Relaxed structures from a DFT study of Mg on Al's site next to a vacancy of O in LaAlO3 (R-3c)

They can include metastable forms and reference structures, such as a clean host or a free molecule. Learned potentials proposed many of the starting structures, and made any amorphous part.

A periodic cell (Al31La32MgO95, charge +1), relaxed in HSE06:
159
Lattice="0 0 -13.0697 0 -12.3752 4.3566 -10.7172 6.1876 4.3566" pbc="T T T"
Al -0.013 -6.191 -10.88
O -2.871 0.019 -9.86
La -0.086 -0.02 -9.882
O -1.254 -7.094 -9.792
La -2.677 -4.635 -9.796
O -0.193 -4.637 -9.819
O -3.944 -2.449 -9.797
O -1.274 -2.171 -9.806
O -6.612 2.185 -9.792
Al -5.346 -3.088 -8.705
O -1.359 0.67 -7.765
O -1.409 -8.657 -7.665
La -5.342 -6.195 -7.617
O -2.5 -6.196 -7.602
La -0.002 -6.196 -7.628
O -4.095 -4.029 -7.643
O -1.41 -3.699 -7.614
O -5.175 -1.562 -7.6
La -8.043 -1.531 -7.611
La -2.674 -1.533 -7.624
O -6.773 0.609 -7.641
O -4.074 0.892 -7.632
O -7.843 3.088 -7.627
La -5.356 3.077 -7.631
O -9.465 5.257 -7.629
Al -0.025 -9.29 -6.526
Al -8.037 -4.641 -6.52
Al -2.681 -4.635 -6.532
Mg -0.058 -0.058 -6.479
Al -5.35 -0.001 -6.532
Al -8.054 4.627 -6.525
O -1.322 -10.144 -5.498
O -5.556 -7.711 -5.455
La -2.692 -7.733 -5.46
O -0.171 -7.72 -5.468
O -8.228 -3.079 -5.46
O -2.885 -3.098 -5.455
La -8.032 1.531 -5.455
O -5.523 1.571 -5.485
O -9.288 3.662 -5.501
O -3.962 -9.883 -5.423
O -3.94 -5.565 -5.445
O -9.291 -5.548 -5.43
O -6.625 -5.233 -5.4
O -1.256 -5.246 -5.431
La -5.354 -3.088 -5.443
La -0.003 -3.101 -5.445
O -1.309 -0.969 -5.376
O -6.62 -0.903 -5.435
O -9.305 -0.619 -5.4
O -3.942 -0.6 -5.424
Al -2.681 -10.817 -4.382
Al -0.003 -6.175 -4.361
Al -10.699 3.093 -4.375
Al -5.351 3.085 -4.361
Al -5.364 -6.18 -4.346
Al -8.031 -1.558 -4.343
Al -2.697 -1.563 -4.34
O -10.443 4.639 -3.357
La -0.075 -9.178 -3.253
O -4.118 -7.127 -3.273
O -1.417 -6.85 -3.283
La -8.053 -4.641 -3.318
La -2.68 -4.642 -3.27
O -6.776 -2.51 -3.294
O -1.449 -2.513 -3.251
O -4.113 -2.179 -3.278
La -5.353 0 -3.271
La -0.005 -0.001 -3.263
O -9.445 2.134 -3.293
O -4.09 2.155 -3.296
O -6.762 2.414 -3.276
La -8.009 4.552 -3.259
O -2.525 -9.287 -3.237
O -6.806 -6.783 -3.219
O -10.543 -4.658 -3.24
O -5.161 -4.658 -3.24
O -9.427 -2.232 -3.209
O -7.859 -0.046 -3.219
O -2.509 -0.026 -3.224
Al -2.692 -7.723 -2.173
Al -5.346 -3.088 -2.192
Al -0.006 -3.091 -2.182
Al -8.037 1.529 -2.174
Al -2.678 1.54 -2.188
O -0.075 -10.683 -1.223
La -2.667 -10.822 -1.096
O -3.934 -8.631 -1.073
O -6.621 -8.344 -1.072
O -1.264 -8.299 -1.064
La -5.323 -6.223 -1.106
O -2.868 -6.155 -1.125
O -6.595 -3.998 -1.097
O -1.245 -4.004 -1.061
O -3.932 -3.684 -1.077
La -8.051 -1.518 -1.097
O -5.55 -1.531 -1.13
La -2.681 -1.546 -1.099
O -0.17 -1.521 -1.123
O -9.297 0.633 -1.081
O -3.943 0.647 -1.079
O -6.631 0.923 -1.057
O -8.207 3.101 -1.117
La -5.352 3.079 -1.083
O -8.324 -6.183 -0.971
O -9.386 -3.811 -0.911
Al -7.913 -4.599 -0.086
Al -2.693 -4.636 -0.004
Al -5.367 -0.017 -0.007
Al -0.003 0 -0.012
O -1.415 -9.952 1.037
O -4.166 -5.277 1.05
O -9.484 4.027 1.044
O -5.203 -7.748 1.107
La -2.678 -7.743 1.095
O -6.923 -5.594 1.133
O -1.446 -5.585 1.078
La -5.339 -3.08 1.114
O -2.529 -3.121 1.116
La -0.006 -3.105 1.085
O -4.114 -0.956 1.059
O -9.46 -0.933 1.074
O -6.799 -0.715 1.058
O -1.428 -0.643 1.073
O -10.541 1.533 1.109
La -8.035 1.54 1.092
O -5.202 1.507 1.122
O -6.796 3.685 1.088
O -7.991 -3.234 1.177
Al -5.368 -6.197 2.192
Al -2.697 -1.555 2.167
Al -8.053 -1.549 2.196
Al -5.374 3.09 2.184
O -2.845 -9.264 3.226
O -9.148 -6.734 3.225
O -5.522 -4.624 3.247
O -8.19 0.042 3.227
O -1.251 -11.429 3.277
La -0.011 -9.273 3.262
O -6.538 -7.126 3.321
O -3.908 -6.786 3.263
O -9.278 -2.366 3.335
O -6.614 -2.167 3.275
La -10.709 0.021 3.283
La -5.365 0.004 3.27
O -9.294 2.494 3.271
La -8.042 4.636 3.264
La -7.999 -4.6 3.369
Al -8.014 -7.724 4.347
Al -2.673 -7.727 4.345
Al -10.703 -3.07 4.347
Al -8.029 1.556 4.349
La -2.697 -10.816 5.431
O -4.104 -8.383 5.432
O -9.459 -4.039 5.437
O -6.781 -3.729 5.445
O -9.46 0.901 5.44
O -7.837 -6.205 5.495
O -10.555 -1.569 5.499

A periodic cell (Al31La32MgO95, net moment 1 μB), relaxed in HSE06:
159
Lattice="0 0 -13.0697 0 -12.3752 4.3566 -10.7172 6.1876 4.3566" pbc="T T T"
O -0.197 -4.663 -9.781
O -3.923 -2.477 -9.797
O -1.248 -2.174 -9.815
O -2.856 -0.009 -9.792
La -0.019 -0.004 -9.849
Al -5.351 -3.087 -8.706
O -1.439 -8.66 -7.631
La -5.357 -6.185 -7.622
O -2.491 -6.173 -7.636
O -4.104 -4.011 -7.615
O -6.791 -3.704 -7.62
O -1.423 -3.675 -7.611
La -8.041 -1.539 -7.618
O -5.166 -1.541 -7.62
La -2.692 -1.549 -7.638
O -6.782 0.619 -7.62
O -1.368 0.641 -7.639
O -9.471 0.938 -7.623
O -4.084 0.929 -7.617
O -7.843 3.099 -7.643
La -5.357 3.093 -7.625
O -9.483 5.238 -7.646
Al -0.024 -9.275 -6.539
Al -8.038 -4.64 -6.53
Al -2.679 -4.633 -6.534
Al -0.054 -0.051 -6.488
Al -5.349 -0.001 -6.532
Al -8.052 4.621 -6.537
O -1.29 -10.206 -5.473
La -2.691 -7.735 -5.452
O -3.925 -5.587 -5.46
O -6.61 -5.267 -5.454
O -9.281 -0.623 -5.456
O -3.913 -0.611 -5.45
O -9.295 3.642 -5.478
O -3.941 -9.905 -5.449
La -8.034 -7.731 -5.444
O -5.541 -7.741 -5.432
O -0.21 -7.716 -5.449
O -1.248 -5.245 -5.45
La -10.714 -3.092 -5.444
O -8.219 -3.1 -5.437
La -5.361 -3.097 -5.44
O -2.87 -3.096 -5.436
O -6.602 -0.932 -5.444
O -1.244 -0.949 -5.44
La -8.031 1.535 -5.449
O -5.527 1.541 -5.447
Al -2.677 -10.822 -4.367
Al -5.359 -6.185 -4.356
Al -0.007 -6.18 -4.359
Al -2.685 -1.551 -4.352
Al -8.038 -1.549 -4.354
Al -10.713 3.092 -4.367
Al -5.35 3.085 -4.359
O -2.497 -9.274 -3.279
La -0.009 -9.246 -3.283
O -4.117 -7.114 -3.257
O -6.797 -6.783 -3.254
O -1.434 -6.798 -3.266
O -10.543 -4.641 -3.285
O -5.154 -4.626 -3.308
La -2.681 -4.64 -3.268
O -6.795 -2.471 -3.267
O -1.444 -2.485 -3.262
O -9.477 -2.16 -3.268
O -4.119 -2.144 -3.271
La -10.716 0 -3.271
O -7.867 0.002 -3.273
La -5.368 -0.001 -3.265
O -2.486 -0.004 -3.274
O -9.474 2.177 -3.253
O -4.102 2.151 -3.275
O -6.782 2.462 -3.27
La -8.008 4.619 -3.281
O -10.502 4.7 -3.31
La -8.043 -4.638 -3.245
Al -2.682 -7.731 -2.179
Al -5.343 -3.091 -2.19
Al -0.003 -3.09 -2.185
Al -8.037 1.54 -2.176
Al -2.676 1.54 -2.187
La -2.683 -10.816 -1.089
O -0.121 -10.826 -1.148
O -3.918 -8.677 -1.092
O -6.598 -8.368 -1.097
O -1.244 -8.359 -1.102
O -8.296 -6.284 -1.077
La -5.364 -6.184 -1.083
O -2.86 -6.196 -1.079
La 0 -6.188 -1.087
O -6.528 -4.022 -1.137
O -1.231 -4.035 -1.083
O -9.386 -3.693 -1.077
O -3.891 -3.705 -1.116
La -8.049 -1.57 -1.077
O -5.539 -1.546 -1.082
La -2.683 -1.549 -1.092
O -0.189 -1.543 -1.106
O -9.287 0.61 -1.09
O -3.925 0.613 -1.091
O -6.607 0.924 -1.094
La -10.707 3.066 -1.083
O -8.213 3.088 -1.082
La -5.352 3.082 -1.087
Mg -8.01 -4.639 -0.018
Al -2.681 -4.639 -0.003
Al -5.362 -0.003 -0.001
Al -0.002 -0.002 -0.011
O -1.425 -9.916 1.056
O -5.164 -7.753 1.092
La -2.675 -7.735 1.089
O -1.44 -5.566 1.1
O -4.129 -5.247 1.078
La -5.385 -3.098 1.082
O -2.504 -3.091 1.082
La -0.006 -3.103 1.083
O -9.485 -0.913 1.099
O -4.119 -0.929 1.098
O -6.793 -0.607 1.095
O -1.439 -0.612 1.082
La -8.035 1.545 1.09
O -10.536 1.561 1.074
O -5.179 1.554 1.078
La -2.686 1.551 1.082
O -6.809 3.706 1.118
O -9.488 4.049 1.057
O -6.8 -5.634 1.185
O -7.892 -3.058 1.163
Al -5.357 -6.203 2.195
Al -0.006 -6.189 2.183
Al -2.687 -1.552 2.173
Al -8.043 -1.534 2.197
Al -5.366 3.092 2.181
O -9.249 -6.771 3.191
O -9.278 2.488 3.25
O -1.243 -11.444 3.252
O -2.854 -9.286 3.258
O -6.563 -7.153 3.318
O -1.243 -7.13 3.267
O -3.908 -6.802 3.253
La -8.007 -4.61 3.288
O -5.522 -4.642 3.292
La -2.685 -4.638 3.262
O -9.287 -2.446 3.303
O -6.598 -2.15 3.288
O -8.22 0.009 3.273
La -5.357 0.002 3.265
O -6.602 2.151 3.267
Al -2.676 -7.73 4.349
Al -8.027 -7.733 4.352
Al -10.708 -3.086 4.351
Al -8.034 1.552 4.352
O -4.116 -8.344 5.441
O -7.867 -6.179 5.432
O -10.552 -1.541 5.448
La -10.711 -6.178 5.468
O -9.474 -4.017 5.454
O -9.287 -5.577 7.618

A periodic cell (Al31La32MgO95, charge -1), relaxed in HSE06:
159
Lattice="0 0 -13.0697 0 -12.3752 4.3566 -10.7172 6.1876 4.3566" pbc="T T T"
O -1.427 -0.597 -11.957
Al -2.679 -1.547 -10.886
O -0.179 -4.653 -9.787
La -2.679 -4.638 -9.8
O -1.244 -2.178 -9.817
La -5.355 -0.007 -9.8
O -2.862 -0.014 -9.781
La -0.003 -0.006 -9.8
Al -0.001 -3.094 -8.712
Al -2.682 1.542 -8.71
O -5.192 -1.543 -7.653
O -1.436 -8.667 -7.611
O -4.117 -8.337 -7.62
O -2.488 -6.184 -7.646
O -4.126 -4.043 -7.641
O -1.438 -3.699 -7.625
La -2.688 -1.551 -7.581
O -6.805 0.62 -7.621
O -1.442 0.625 -7.615
O -4.13 0.948 -7.634
O -7.854 3.103 -7.637
La -5.361 3.095 -7.62
O -9.47 5.264 -7.606
Al -2.689 -4.667 -6.543
Al -5.384 0.006 -6.543
O -3.917 -9.907 -5.465
O -3.933 -5.637 -5.472
O -6.604 -5.273 -5.468
O -1.233 -5.284 -5.463
O -2.895 -3.196 -5.46
O -6.64 -0.936 -5.468
O -1.185 -0.931 -5.486
O -9.293 -0.626 -5.459
O -4.01 -0.598 -5.476
O -9.278 3.694 -5.451
O -1.239 -10.227 -5.446
O -5.553 -7.762 -5.424
O -0.177 -7.753 -5.435
La -2.673 -7.745 -5.442
O -9.279 -5.584 -5.443
O -8.22 -3.108 -5.432
La -5.349 -3.088 -5.442
La -0.028 -3.084 -5.428
La -8.045 1.543 -5.443
La -2.694 1.507 -5.424
O -5.57 1.559 -5.442
Al -5.36 -6.2 -4.367
Al -8.043 -1.541 -4.365
Al -10.713 -6.185 -4.348
Mg -2.712 -1.572 -4.329
O -2.504 -9.274 -3.285
La -0.009 -9.284 -3.264
O -6.797 -6.791 -3.27
O -1.43 -6.809 -3.266
O -10.519 -4.63 -3.272
La -8.027 -4.635 -3.274
O -5.188 -4.637 -3.299
La -2.683 -4.617 -3.279
O -6.788 -2.45 -3.26
O -9.47 -2.149 -3.267
La -10.715 0.003 -3.263
O -7.861 0.018 -3.29
La -5.346 -0.015 -3.275
La -0.04 -0.017 -3.274
O -9.481 2.169 -3.252
O -6.81 2.511 -3.264
O -10.521 4.657 -3.307
O -4.121 -7.115 -3.249
O -1.398 -2.527 -3.185
O -2.518 0.066 -3.218
O -4.134 2.185 -3.246
Al -8.037 -7.732 -2.179
Al -2.679 -7.742 -2.177
Al -10.71 -3.097 -2.177
Al -5.334 -3.084 -2.2
Al -8.042 1.55 -2.179
O -0.183 -10.833 -1.074
O -3.92 -8.688 -1.09
O -1.24 -8.361 -1.102
O -6.599 -8.339 -1.102
O -8.219 -6.189 -1.08
La -5.35 -6.181 -1.097
O -2.855 -6.209 -1.067
La 0 -6.201 -1.092
O -6.591 -4.025 -1.101
O -9.27 -3.709 -1.102
O -3.909 -3.733 -1.111
O -5.51 -1.551 -1.082
O -0.167 -1.557 -1.054
La -8.022 -1.547 -1.097
La -2.68 -1.547 -1.111
O -9.274 0.591 -1.093
O -3.927 0.63 -1.061
O -6.602 0.922 -1.105
O -8.227 3.078 -1.068
La -5.361 3.088 -1.093
O -1.213 -4.063 -1.048
Al -5.367 -9.275 0
Al -0.004 -9.286 0.001
Al -8.034 -4.636 -0.005
Al -2.669 -4.648 0.004
Al -10.712 -0.011 0
Al -5.353 0.008 0.003
Al -8.041 4.639 -0.002
O -1.438 -9.869 1.102
La -8.042 -7.729 1.088
O -5.176 -7.716 1.07
La -2.684 -7.736 1.087
O -6.795 -5.567 1.091
O -1.447 -5.574 1.12
O -9.475 -5.237 1.086
O -4.116 -5.243 1.087
O -7.845 -3.088 1.072
La -5.348 -3.09 1.081
O -2.505 -3.083 1.075
La -0.004 -3.09 1.091
O -9.469 -0.943 1.094
O -4.117 -0.916 1.112
O -6.793 -0.609 1.08
O -10.515 1.531 1.086
La -8.036 1.547 1.085
La -2.682 1.544 1.093
O -5.188 1.559 1.081
O -6.796 3.716 1.101
O -9.471 4.037 1.092
Al -2.686 -10.813 2.197
Al -10.71 -6.187 2.172
Al -5.36 -6.186 2.173
Al -0.004 -6.191 2.179
Al -8.036 -1.553 2.172
Al -10.707 3.077 2.197
Al -5.362 3.091 2.181
O -9.256 -6.805 3.241
O -6.601 -2.169 3.244
O -1.238 -11.434 3.284
O -2.866 -9.282 3.285
O -6.596 -7.136 3.263
O -1.242 -7.139 3.267
O -3.922 -6.805 3.255
La -8.04 -4.644 3.267
O -5.55 -4.649 3.264
O -9.279 -2.494 3.265
O -3.925 -2.493 3.261
O -8.221 -0.013 3.274
O -6.6 2.142 3.266
O -9.267 2.473 3.254
La -8.044 4.644 3.264
Al -5.364 -3.1 4.347
Al -2.679 -7.735 4.356
Al -8.038 1.546 4.354
O -7.857 -6.182 5.43
La -5.366 -6.191 5.443
O -6.812 -3.705 5.426
La -8.04 -1.551 5.442
O -10.532 -1.536 5.426
O -9.48 0.944 5.444
O -9.486 -4.026 5.461
Al -8.044 -4.646 6.53
La -10.715 -3.098 7.624

A periodic cell (Al31La32MgO95, charge +1), relaxed in DD-r2SCAN (22.6% exact exchange):
159
Lattice="0 0 -13.0462 0 -12.3347 4.3487 -10.6821 6.1673 4.3487" pbc="T T T"
Al -0.011 -6.173 -10.86
La -0.08 -0.026 -9.862
O -1.273 -7.037 -9.778
La -2.667 -4.624 -9.778
O -0.154 -4.624 -9.802
O -3.953 -2.407 -9.782
O -1.29 -2.198 -9.783
La -5.345 0.002 -9.781
O -2.82 0.018 -9.838
O -6.613 2.213 -9.778
Al -5.328 -3.079 -8.69
Al -8.001 1.549 -8.705
O -1.322 0.709 -7.753
O -1.379 -8.596 -7.655
La -5.324 -6.175 -7.601
O -2.527 -6.178 -7.586
La -0.002 -6.175 -7.613
O -4.056 -3.984 -7.634
O -6.732 -3.755 -7.606
O -1.38 -3.724 -7.597
O -5.193 -1.56 -7.584
La -8.014 -1.528 -7.597
La -2.663 -1.532 -7.609
O -6.725 0.639 -7.632
O -4.031 0.851 -7.61
O -7.852 3.074 -7.609
La -5.338 3.068 -7.615
O -9.409 5.27 -7.622
Al -0.023 -9.261 -6.514
Al -8.009 -4.628 -6.506
Al -2.67 -4.621 -6.519
Mg -0.057 -0.053 -6.469
Al -5.331 -0.004 -6.519
Al -8.027 4.609 -6.513
O -1.339 -10.075 -5.491
O -0.132 -7.695 -5.458
O -5.468 1.564 -5.474
O -9.28 3.684 -5.493
O -3.971 -9.889 -5.408
O -5.498 -7.688 -5.445
La -2.683 -7.708 -5.448
O -9.283 -5.496 -5.423
O -3.949 -5.51 -5.436
O -6.623 -5.253 -5.388
O -1.272 -5.261 -5.416
O -8.16 -3.071 -5.448
La -5.335 -3.08 -5.432
O -2.836 -3.086 -5.449
La -0.001 -3.088 -5.436
O -6.621 -0.867 -5.429
O -1.33 -0.925 -5.373
O -9.295 -0.653 -5.388
O -3.956 -0.636 -5.405
La -8.006 1.524 -5.445
Al -2.668 -10.781 -4.373
Al -0.001 -6.157 -4.352
Al -10.663 3.081 -4.368
Al -5.331 3.073 -4.353
Al -5.345 -6.161 -4.337
Al -8.004 -1.555 -4.335
Al -2.687 -1.559 -4.332
O -10.44 4.625 -3.35
O -4.08 -7.071 -3.27
O -1.39 -6.857 -3.271
La -8.024 -4.629 -3.307
La -2.671 -4.624 -3.264
O -6.729 -2.465 -3.289
O -1.416 -2.472 -3.256
O -4.073 -2.213 -3.267
La -5.333 -0.004 -3.265
La -0.001 -0.001 -3.262
O -9.39 2.159 -3.29
O -4.053 2.179 -3.293
O -6.718 2.375 -3.265
La -7.978 4.529 -3.252
O -2.552 -9.257 -3.232
La -0.072 -9.156 -3.247
O -6.759 -6.799 -3.21
O -10.544 -4.646 -3.233
O -5.184 -4.645 -3.23
O -9.373 -2.262 -3.202
O -7.87 -0.045 -3.214
O -2.538 -0.029 -3.216
Al -2.682 -7.7 -2.168
Al -5.327 -3.08 -2.185
Al -0.005 -3.082 -2.179
Al -8.009 1.522 -2.17
Al -2.668 1.533 -2.182
O -0.034 -10.658 -1.205
La -2.658 -10.793 -1.093
O -3.945 -8.57 -1.075
O -6.619 -8.352 -1.065
O -1.282 -8.313 -1.058
La -5.306 -6.203 -1.1
O -2.823 -6.138 -1.12
O -1.266 -3.957 -1.065
O -6.598 -3.949 -1.095
O -3.942 -3.709 -1.07
La -8.022 -1.511 -1.094
O -5.489 -1.527 -1.126
La -2.671 -1.544 -1.096
O -0.133 -1.518 -1.123
O -9.288 0.666 -1.083
O -3.952 0.679 -1.078
O -6.63 0.882 -1.052
O -8.14 3.087 -1.113
La -5.332 3.068 -1.079
O -8.259 -6.165 -0.972
O -9.373 -3.833 -0.914
Al -7.892 -4.581 -0.084
Al -2.683 -4.623 -0.003
Al -5.347 -0.018 -0.006
Al -0.001 -0.002 -0.012
O -1.385 -9.955 1.043
O -9.428 3.976 1.047
O -5.219 -7.727 1.108
La -2.667 -7.718 1.093
O -6.885 -5.552 1.128
O -1.418 -5.535 1.073
O -4.131 -5.296 1.053
La -5.315 -3.069 1.112
O -2.558 -3.113 1.115
La -0.004 -3.097 1.081
O -9.404 -0.9 1.067
O -4.076 -0.92 1.056
O -6.752 -0.751 1.061
O -1.399 -0.68 1.074
O -10.54 1.525 1.109
La -8.008 1.537 1.091
O -5.22 1.5 1.121
La -2.686 1.551 1.073
O -6.749 3.705 1.083
O -8.004 -3.227 1.175
Al -5.35 -6.179 2.19
Al -2.686 -1.551 2.165
Al -8.027 -1.546 2.193
Al -5.355 3.077 2.182
O -2.799 -9.235 3.222
O -9.14 -6.75 3.224
O -5.47 -4.609 3.239
O -8.125 0.04 3.222
O -1.269 -11.427 3.276
La -0.008 -9.246 3.258
O -6.539 -7.07 3.314
O -3.917 -6.798 3.264
O -9.274 -2.325 3.323
O -6.616 -2.194 3.277
La -10.675 0.017 3.276
O -9.285 2.451 3.271
La -8.014 4.619 3.26
La -7.973 -4.592 3.363
Al -7.985 -7.702 4.341
Al -2.662 -7.703 4.338
Al -10.666 -3.061 4.341
O -4.067 -8.391 5.428
O -9.402 -3.99 5.428
O -9.405 0.862 5.433
O -7.849 -6.186 5.486
O -10.557 -1.564 5.488

A periodic cell (Al31La32MgO95, net moment 1 μB), relaxed in DD-r2SCAN (22.6% exact exchange):
159
Lattice="0 0 -13.0462 0 -12.3347 4.3487 -10.6821 6.1673 4.3487" pbc="T T T"
Al -0.007 -6.169 -10.866
O -0.162 -4.645 -9.764
O -3.929 -2.438 -9.779
O -1.262 -2.194 -9.793
O -2.813 -0.008 -9.774
La -0.016 -0.001 -9.828
Al -5.334 -3.077 -8.689
Al -8.008 1.547 -8.7
O -1.416 -8.599 -7.616
La -5.339 -6.165 -7.605
O -2.518 -6.152 -7.62
O -4.073 -3.966 -7.599
O -6.751 -3.722 -7.604
O -1.401 -3.692 -7.596
La -8.015 -1.534 -7.602
O -5.185 -1.536 -7.605
La -2.685 -1.545 -7.623
O -6.742 0.648 -7.605
O -1.345 0.67 -7.625
O -9.423 0.905 -7.608
O -4.052 0.895 -7.601
O -7.854 3.088 -7.627
La -5.341 3.084 -7.609
O -9.434 5.253 -7.628
Al -0.024 -9.245 -6.526
Al -8.012 -4.624 -6.516
Al -2.67 -4.618 -6.52
Al -5.332 -0.001 -6.518
Al -0.055 -0.046 -6.475
Al -8.026 4.606 -6.524
O -1.305 -10.14 -5.462
O -9.281 3.663 -5.466
O -3.947 -9.902 -5.436
La -8.01 -7.706 -5.433
O -5.489 -7.714 -5.422
La -2.681 -7.709 -5.439
O -0.172 -7.691 -5.437
O -3.93 -5.536 -5.446
O -6.606 -5.278 -5.44
O -1.261 -5.258 -5.439
La -10.681 -3.081 -5.433
O -8.158 -3.089 -5.426
La -5.344 -3.086 -5.429
O -2.824 -3.086 -5.425
O -6.6 -0.898 -5.434
O -1.259 -0.913 -5.43
O -9.27 -0.65 -5.442
O -3.921 -0.642 -5.438
La -8.006 1.531 -5.437
O -5.473 1.535 -5.435
Al -2.669 -10.786 -4.357
Al -10.677 3.083 -4.357
Al -5.342 -6.164 -4.346
Al -0.006 -6.159 -4.349
Al -8.012 -1.544 -4.344
Al -2.676 -1.546 -4.343
Al -5.333 3.075 -4.35
O -2.526 -9.245 -3.269
La -0.007 -9.217 -3.274
O -4.086 -7.062 -3.251
O -1.413 -6.806 -3.259
O -10.547 -4.625 -3.279
O -5.174 -4.613 -3.295
La -2.673 -4.625 -3.259
O -6.753 -2.431 -3.262
O -1.42 -2.444 -3.256
O -9.427 -2.184 -3.259
O -4.086 -2.17 -3.263
La -10.681 -0.001 -3.263
O -7.876 0.002 -3.264
La -5.348 -0.003 -3.257
O -2.517 -0.002 -3.267
O -4.072 2.176 -3.266
O -6.743 2.425 -3.262
La -7.979 4.601 -3.272
O -10.498 4.685 -3.3
O -6.757 -6.793 -3.247
La -8.018 -4.624 -3.236
O -9.425 2.198 -3.248
Al -2.675 -7.706 -2.173
Al -5.327 -3.079 -2.185
Al -0.004 -3.079 -2.18
Al -8.011 1.534 -2.171
Al -2.668 1.536 -2.181
La -2.678 -10.78 -1.085
O -0.088 -10.791 -1.141
O -3.924 -8.617 -1.087
O -6.594 -8.373 -1.094
O -1.259 -8.361 -1.096
O -8.23 -6.262 -1.073
La -5.352 -6.162 -1.079
O -2.818 -6.174 -1.077
La -0.001 -6.166 -1.083
O -6.53 -3.974 -1.133
O -1.247 -3.99 -1.081
O -9.372 -3.717 -1.079
O -3.899 -3.722 -1.108
La -8.022 -1.566 -1.073
O -5.485 -1.538 -1.081
La -2.676 -1.544 -1.087
O -0.153 -1.538 -1.1
O -9.274 0.64 -1.086
O -3.93 0.642 -1.087
O -6.604 0.892 -1.089
La -10.674 3.058 -1.081
O -8.154 3.079 -1.079
La -5.335 3.073 -1.082
Mg -7.986 -4.622 -0.016
Al -2.673 -4.624 -0.001
Al -5.344 -0.003 0
Al -0.003 -0.002 -0.009
O -1.403 -9.913 1.058
O -5.184 -7.727 1.091
La -2.668 -7.709 1.088
O -1.418 -5.518 1.098
O -4.098 -5.261 1.079
La -5.368 -3.089 1.083
O -2.53 -3.081 1.084
La -0.006 -3.091 1.083
O -9.435 -0.877 1.099
O -4.088 -0.896 1.097
O -6.754 -0.638 1.093
O -1.417 -0.641 1.082
La -8.01 1.539 1.089
O -5.197 1.547 1.08
La -2.678 1.546 1.083
O -10.538 1.556 1.075
O -6.769 3.723 1.115
O -9.439 4.006 1.058
O -6.762 -5.584 1.184
O -7.907 -3.049 1.163
Al -5.34 -6.182 2.193
Al -8.018 -1.529 2.195
Al -2.678 -1.546 2.171
Al -5.349 3.082 2.179
O -1.258 -11.439 3.247
O -9.238 -6.777 3.19
O -9.267 2.449 3.246
O -2.81 -9.255 3.255
O -6.562 -7.099 3.312
O -1.258 -7.075 3.263
O -3.914 -6.811 3.251
La -7.982 -4.597 3.283
O -5.469 -4.627 3.287
La -2.676 -4.623 3.259
O -9.277 -2.406 3.299
O -6.595 -2.174 3.282
O -8.157 0.009 3.269
La -5.341 0.002 3.261
O -6.599 2.176 3.263
Al -8.001 -7.707 4.346
Al -2.668 -7.704 4.344
Al -10.674 -3.075 4.346
O -4.085 -8.347 5.434
O -7.875 -6.159 5.426
O -9.425 -3.975 5.445
O -10.553 -1.537 5.442
La -10.677 -6.159 5.458
O -9.275 -5.528 7.606
